DFT results

- zinc-blende Si0.5Ge0.5, H interstitial defect paired with a H interstitial defect (H_i–H_i), ordered alloy structure: HSE06 hybrid DFT (remark: shallow levels aren't counted) only stable charge 0 e
- ZB InP, Be dopant on an In site paired with a S dopant on a P site (Be_In–S_P): HSE06 hybrid DFT (remark: shallow levels aren't counted) only stable charge 0 e
- diamond cubic Si (Fd-3m), Ge on Si's site: HSE06 hybrid DFT (remark: shallow levels aren't counted) only stable charge 0 e
- diamond-cubic Ge (Fd-3m, #227), substitutional As paired with substitutional Sn (As_Ge–Sn_Ge): HSE06 hybrid DFT (remark: shallow levels aren't counted) only stable charge 1 e
- wurtzite GaN (P63mc, #186), Ge dopant on a Ga site paired with a S dopant on a N site (Ge_Ga–S_N): HSE06 hybrid DFT (remark: shallow levels aren't counted) only stable charge 2 e
- zinc-blende GaAs (F-43m, #216), C dopant on an As site paired with an In dopant on a Ga site (C_As–In_Ga): HSE06 hybrid DFT (remark: shallow levels aren't counted) only stable charge -1 e
- wurtzite ZnO (P63mc), Cl on O's site next to S on O's site: HSE06 hybrid DFT (remark: shallow levels aren't counted) only stable charge 1 e
- 4H-SiC, Ga dopant on a Si site paired with a P dopant on a Si site (Ga_Si–P_Si): HSE06 hybrid DFT (remark: shallow levels aren't counted) only stable charge 0 e
- InGaZnO4 (P2/m), Ga on Zn's site, an ordered alloy: HSE06 hybrid DFT (remark: shallow levels aren't counted) only stable charge 1 e
- α-SnO (P4/nmm), Na on Sn's site: HSE06 hybrid DFT (remark: shallow levels aren't counted) only stable charge -1 e
- cubic AlAs, Be dopant on an Al site paired with a Te dopant on an As site (Be_Al–Te_As): HSE06 hybrid DFT (remark: shallow levels aren't counted) only stable charge 0 e
- cubic GaP, Cd dopant on a Ga site (Cd_Ga): HSE06 hybrid DFT (remark: shallow levels aren't counted) only stable charge -1 e